DFT results

Mg2MnPN4 [Fmm2, orthorhombic] by DFT-HSE06 → mean atomic volume 11.1 Å3/atom
ordered BBr1.5I1.5 [Pm, monoclinic], at p = 4 GPa by MACE-MPA-0+D3(BJ) (machine-learned potential) → mean atomic volume 28.8 Å3/atom
LuVF6 [Fm-3m] by DFT-r2SCAN → ΔEf -3.77 eV atom⁻¹
PbZn7S7Se [P3m1, trigonal] by SCAN (remark: doubtful: it includes the strain energy of another functional's geometry) → ΔEf -0.84 eV atom⁻¹